First-principles data

crystal  system  method  remark  result
a-InGaZnO4 obtained at a quenching rate of 3 K ps⁻¹  O atom (bonded to 1 In, 1 Ga and 2 Zn; 3.71 Å from the defect) at interstitial H (charge +1; as a hydroxyl; nearest metals Ga at 2.3 Å, Ga at 2.6 Å, In at 2.8 Å, In at 3.1 Å and In at 3.1 Å)  HSE06 on r2SCAN geometries  such values missed their lab check; a learned potential made the glass  ¹⁷O C_Q 4.99 MHz
diamond-structure Si (Fd-3m) in which Ga replaces 0.463% of the atoms (N_Ga = 2.3×10²⁰ cm⁻³)  regularly spaced neutral dopants, constrained to the pristine r2SCAN cell, no SO coupling  TASK on r2SCAN geometries  not checked against measurements  free-hole-to-acceptor ratio p/NA 1
conversion of adsorbed HCOOH and adsorbed chlorine into adsorbed HCOO and adsorbed HCl on Cu(111)  -  RPBE//rev-vdW-DF2  not checked against measurements  reaction energy relative to isolated adsorbed species, without coadsorbate interactions 0.60 eV
monoclinic hafnium dioxide  (Si(Hf)–Ti(Hf)) defect complex, charge 0, C1 symmetry, atom: the defect's Si, with 4 O as neighbours  r2SCAN meta-GGA  -  on-site force constant along the stiffest axis (all other atoms fixed) 40.1 eV/Å²; self-force constant along the middle principal axis with the rest of the lattice frozen 37.7 eV/Å²; minimum principal value of the onsite force-constant tensor Φii (all other atoms clamped) 25.7 eV/Å²
the aqueous conversion of [Fe(C4H5O4)(OH)(H2O)4]⁺ (octahedral, sextet, ligand bound by 1 carboxyl O, protonated at carboxyl O) to [Fe(C4H5O4)(OH)(H2O)3]⁺ (octahedral, sextet, ligand bound by 2 carboxyl O, protonated at carboxyl O)  balanced by liquid water; ligand, in any protonation state: succinate  r2SCAN-D4/SMD//B3LYP-D4 with no outer waters  not checked against measurements  standard Gibbs energy difference (products − reactants) at 25 °C 8.5 kJ mol⁻¹
amorphous multicomponent oxide with In, Ga and Zn cations in a mole ratio of 5:1:6  In atom (bonded to 6 O; 2.71 Å from the defect) at interstitial H (charge +1; as a hydroxyl; nearest metals Zn at 2.3 Å, Zn at 2.5 Å, In at 2.5 Å, In at 2.7 Å and In at 2.9 Å)  r2SCAN meta-GGA  such values missed their lab check, which had only other elements; a learned potential made the glass  ¹¹⁵In C_Q 159 MHz; electric field gradient asymmetry parameter 0.63
amorphous multicomponent oxide with In, Ga and Zn cations in a mole ratio of 1:1:4  Ga atom (bonded to 5 O; 3.54 Å from the defect) at interstitial H (charge -1; as H on metal; nearest metals Ga at 1.6 Å, In at 2.2 Å, Zn at 2.5 Å, In at 3.4 Å and Ga at 3.5 Å)  LAK on r2SCAN geometries  such values missed their lab check; a learned potential made the glass; usually not the lowest form at this charge; includes a lasting rearrangement of the glass  ⁷¹Ga quadrupole coupling C_Q (eQV_zz/h) 15.3 MHz
Mo(110) (clean surface)  reaction [C6H17N2Si]* + Mo(PhEt)2 → [C6H17N2Si]Mo(PhEt)* + PhEt (Mo(PhEt)2 = bis(ethylbenzene)molybdenum) at a full inhibitor layer of bis(dimethylamino)dimethylsilane (bound by SiMe2(NMe2)2 → SiC6H17N2* + ½ H2; 2.0 per nm²), supercell area 1.54 nm², p_gas = 10 Pa  transition-state theory on optB88-vdW//r2SCAN+rVV10  not checked against measurements; a structure isn't fully relaxed; an unconfirmed saddle; with estimated vibrations  log10 of the net rate per site in s⁻¹ at 150 °C, for this reaction in the absence of competing ones -25.4; log10 of the net rate per site in s⁻¹ at 250 °C, for this reaction in the absence of competing ones -20.3; log10 of the net rate per site in s⁻¹ at 350 °C, for this reaction in the absence of competing ones -16.8
Ga2O3 (amorphous)  Ga atom (neighbours O at 1.85, 1.92, 1.93, 1.95 and 1.97 Å; nearest metal Ga at 2.84 Å; 5.08 Å from the defect) at an O vacancy (charge +1; the missing O was bonded to 4 Ga; nearest metals Ga at 1.8 Å, Ga at 2.2 Å, Ga at 2.2 Å, Ga at 2.3 Å and Ga at 3.4 Å)  LAK on r2SCAN geometries  a learned potential made the glass; this form is never the stable one in HSE06  local s spin magnetization inside the PAW sphere 0.003 electrons; np↑ − np↓ within the atomic PAW sphere 0.003 electrons; on-site d spin population (PAW sphere) 0.001 electrons
Si(100)-(2×1) slab fully Cl-capped at the dimers, one Cl per dimer atom  etch step (*O)2(*SiCl)SiCl + HCl(g) → (*O)2SiCl2 + *SiHCl (HCl breaking the Si-Si dimer bond; O inserted in two of its back bonds), cell area 1.18 nm²  ωB97M-V//r2SCAN+rVV10 with a CCSD(T) cluster correction  r2SCAN+rVV10 missed its lab check on barriers  activation barrier relative to the adsorbed state 2.07 eV; ΔETS (relative to the separated reactants) 1.94 eV; reverse activation energy 2.80 eV; overall barrier (largest rise from any state to a later one) 2.07 eV
t-HfO2:La (P42/nmc) with 12.5% La on the cation sublattice and 3.12% charge-compensating V_O on the O sublattice  no applied stress, one SQS realization with cell contents Hf28La4O62  r2SCAN meta-GGA  not checked against measurements; the tetragonal cell is distorted, and is tetragonal only on average; nearer to cubic than to tetragonal  one third of the trace of the optical dielectric tensor 4.66
formation of Mo(NH)Br2* and Br* from Mo(NH)Br3* on the Mo/N-terminated β-Mo2N(001) slab  -  rev-vdW-DF2  this method missed its lab check; the program warned about an electronic state  Ea from the adsorbed reactant 0.25 eV